First-principles data

Formula  Case  Theory  Remark  Result
bare Ru(0001) surface  reaction HfCl4 → HfCl3* + Cl* at a full inhibitor layer of (dimethylamino)dimethyl(3,3,3-trifluoropropyl)silane (bound by SiMe2(C2H4CF3)(NMe2) → SiC7H15NF3* + ½ H2; 1.9 per nm²), less one molecule per cell,, slab cell with a surface area of 1.57 nm²  optB88-vdW//r²SCAN+rVV10  not checked against measurements; an unconfirmed saddle; the inhibitors move aside, over an unknown barrier  transition-state energy (relative to the separated reactants) -2.36 eV; activation barrier (from the adsorbed state) 0.38 eV; shift of the transition-state energy by the inhibitor (inhibited less uninhibited surface, each at its best site) -0.12 eV
a-HfO$_2$ with a surface OH coverage of 6.7 per nm²  reaction O-H* + Hf(NMe2)4 → O-Hf(NMe2)3* + HNMe2 (Hf(NMe2)4 = tetrakis(dimethylamido)hafnium) at a full inhibitor layer of p-toluidine (bound by toluidine + OH* → C7H8N* + H2O; 4.2 per nm²), less one molecule per cell,, 1.19 nm² surface unit cell, gas-phase pressure of 10 Pa  transition-state theory on HSE06-D3(BJ)//r²SCAN+rVV10  not checked against measurements; from a constrained structure, not a true saddle; one patch of a glass that a learned potential made; with estimated vibrations  log10 of the net rate per site in s⁻¹, ignoring competing reactions (150 °C) -31.3; log10 of the net rate per site in s⁻¹, ignoring competing reactions (250 °C) -26.4; log10 of the net rate per site in s⁻¹, ignoring competing reactions (350 °C) -23.0
native cobalt oxide, modelled as wurtzite CoO(0001) with 5.7 bridging OH/nm²  reaction [C2H5O]* + Ru(tmm)(CO)3 → [C2H5O]Ru(tmm)(CO)2* + CO (Ru(tmm)(CO)3 = tricarbonyl(trimethylenemethane)ruthenium) at a full inhibitor layer of ethanol (bound by EtOH + OH* → C2H5O* + H2O; 5.7 per nm²), less one molecule per cell,, 1.40 nm² surface unit cell, gas-phase pressure of 10 Pa  transition-state theory on HSE06-D3(BJ)//r²SCAN+rVV10  not checked against measurements; from a constrained structure, not a true saddle; other bonds change too; with estimated vibrations  log10 of the rate constant of the reaction from the adsorbed state in s⁻¹ (250 °C) -21.9
bare Cu(100) versus amorphous SiO2 with 4.1 OH per nm²  initial uptake of RuO4 with no inhibitor, precursor at 10 Pa  transition-state theory on r²SCAN+rVV10 (no better than guessing on published processes)  this method missed its lab check on sticking probabilities; first steps on ideal surfaces, not a film's selectivity; one patch of a glass that a learned potential made; the limits are for a further step that takes 1 s or no time; the slab has a lower form; this approach missed its lab check on selectivity; uptake on Cu(100) may be too high  lower limit of log10 of the uptake rate on Cu(100) over that on SiO2 (150 °C) 11.3; lower limit of log10 of the uptake rate on Cu(100) over that on SiO2 (250 °C) 10.0; lower limit of log10 of the uptake rate on Cu(100) over that on SiO2 (350 °C) 9.1; upper limit of log10 of the uptake rate on Cu(100) over that on SiO2 (150 °C) 23.4; upper limit of log10 of the uptake rate on Cu(100) over that on SiO2 (250 °C) 22.0; upper limit of log10 of the uptake rate on Cu(100) over that on SiO2 (350 °C) 21.1